W2Co3Al (Cmmm), on the lattice of Ti2Co3Al | DFT-r2SCAN | DOS near EF (about ±0.2 eV) 0.310 states/eV per atom | spin polarization P close to the Fermi level 25.62 % | largest on-site spin moment 1.623 μ_B
hexagonal BaSi2 (P6/mmm) | DFT-HSE06 | lowest zone-center optical phonon frequency (negative if imaginary) -118.3 1/cm